Calculated properties

r2SCAN on HSE06 geometries run on diamond-cubic Ge in Fd-3m, Mo on Ge's site, at the measured lattice, charge 0, spin 1, about Td symmetry finished: integrated spin density summed over all Ge sites = 0.14 electrons, integrated spin density summed over all Mo sites = 1.86 electrons